Calculations on a Sc atom occupying a Ca lattice site (Sc_Ca) in NiMgCaGe2 in I-4m2 (1 out of 5) with DFT-HSE06 yield a DOS within ~0.4 eV of E_F of 0.254 states/eV per atom. With AM05, we obtain for CrAg2Cs2Te4 in C2/m (remark: doubtful: it includes the strain energy of another functional's geometry) a formation energy per atom of -0.40 eV/atom. Calculations on a neutral C vacancy (next to 4 Si) in WSi2C3 in P3m1 (24-atom cell, from the pure elements) with SevenNet-l3i5 (machine-learned potential) yield an energy of formation of 2.95 eV. With HISS+SOC, we obtain for a Cu2Ba3Si4(001) slab in C2/m (8.7 Å thick) (remark: doubtful: it includes the strain energy of another functional's geometry) a specific surface energy of 1.00 J m⁻².